* CsPSSe2 [Immm]: r2SCAN+SOC mean atomic volume 34.0 Å³/atom
* ZnHfO3 (zinc hafnium oxide) [R3c, no. 161]: MACE-MPA-0+D3(BJ) (machine-learned potential) bulk elastic modulus 127 GPa
* Sr2ZnGe3 (strontium zinc germanide) [Cm, no. 8]: r2SCAN (remark: doubtful: it relaxed to a cell whose proportions differ from the given one's by over 8%) calculated band gap E_g 0.00 eV
* AlTe (aluminum telluride) [Fm-3m, no. 225]: TM mean density of states in a window of roughly ±0.2 eV centred on E_F 0.446 states/eV per atom, average Fermi velocity 9.703 10⁵ m/s